* alpha-GeTe (R3m), Zn dopant on a Ge site (Zn_{Ge}): DD-RSH-CAM shortest Zn–Te separation, defect charge 0 2.69 Å, Zn displacement from the ideal lattice site, charge state 0 0.45 Å